Calculated properties

N4I (space group No. 33) by r2SCAN+rVV10 -> formation energy 0.0 eV/atom
RbFeOsP2 (space group I-4m2) by r2SCAN -> formation energy -0.5 eV/atom
NbMn4In (space group F-43m) by r2SCAN -> formation energy 0.0 eV/atom
Cr2VGe (space group No. 131) by r2SCAN -> formation energy -0.1 eV/atom
UTl5Te5 (space group No. 2) by r2SCAN+rVV10 -> formation energy -0.4 eV/atom
BaPF6Cl (space group No. 160) by r2SCAN -> formation energy -3.1 eV/atom
Al3Cu2FeZr2Sc (space group No. 38) by r2SCAN -> formation energy -0.4 eV/atom
AcSF (space group P4/nmm) by r2SCAN -> formation energy -3.5 eV/atom
C18H20N4NiO6 (space group No. 2) by r2SCAN+rVV10 -> formation energy -0.4 eV/atom
SnRuMg (space group No. 43) by r2SCAN -> formation energy -0.2 eV/atom
TiLa3N4 (space group No. 31) by r2SCAN -> formation energy -1.5 eV/atom
Ga3Sc3Si (space group No. 44) by r2SCAN -> formation energy -0.7 eV/atom
CaPt6Ga4 (space group P-6m2) by r2SCAN -> formation energy -0.8 eV/atom
C5H7ClN2O3S (space group P21/c) by r2SCAN+rVV10 -> formation energy -0.4 eV/atom
LaPt4GaAl2 (space group R-3m) by r2SCAN -> formation energy -1.0 eV/atom
rubidium tetrathioarsenate (space group No. 217) by r2SCAN+rVV10 -> formation energy -1.0 eV/atom
SnCr4CuSe8 (space group No. 216) by r2SCAN -> formation energy -0.7 eV/atom
Ga3PtCa (space group No. 63) by r2SCAN -> formation energy -0.8 eV/atom
Tl3PuSb2S6 (space group P-1) by r2SCAN+rVV10 -> formation energy -0.8 eV/atom
Ga3Pd12Sb (space group No. 123) by r2SCAN -> formation energy -0.4 eV/atom
ZnAuMg (space group No. 63) by r2SCAN -> formation energy -0.4 eV/atom
Nb2LiPo4OCl10 (space group No. 1) by r2SCAN+rVV10 -> formation energy -1.3 eV/atom
SrCaMo2O8 (space group I-4m2) by r2SCAN -> formation energy -2.7 eV/atom
C6H6O2S (space group No. 14) by r2SCAN+rVV10 -> formation energy -0.2 eV/atom
AgMgY2 (space group No. 123) by r2SCAN -> formation energy -0.2 eV/atom
Pd4YLa2Ge3 (space group No. 115) by r2SCAN -> formation energy -0.9 eV/atom
Ti2ZrTe4 (space group No. 12) by r2SCAN+rVV10 -> formation energy -0.9 eV/atom
Cu2SrF6 (space group No. 12) by r2SCAN -> formation energy -2.6 eV/atom
GaY2As (space group No. 63) by r2SCAN -> formation energy -1.3 eV/atom
NpYLi2O6 (space group No. 148) by r2SCAN -> formation energy -2.9 eV/atom
In9GaSn2 (space group Pmmm) by r2SCAN -> formation energy 0.1 eV/atom
Ru2YGeSi (space group No. 107) by r2SCAN -> formation energy -0.8 eV/atom